DFT results

cation-ordered rock-salt Li$_{3}$NbO$_{4}$(100)/cubic CoAl$_{2}$O$_{4}$(100) by r2SCAN+rVV10 with HSE06 band edges -> valence offset (film less substrate) 0.790 eV, conduction offset (film less substrate) 1.18 eV
orthorhombic GaV$_{3}$C (space group Pnma, no. 62) by r²SCAN -> net moment 0.00 μB/atom
Pmmn TaNi3(001) on P4/nmm BiOF(001) by r2SCAN+rVV10 -> shortest distance across 2.10 Å, interface dipole 0.868 eV
orthorhombic TaMg$_{2}$N$_{3}$ (space group Cmc2$_{1}$, no. 36) by r²SCAN -> bulk modulus 130 GPa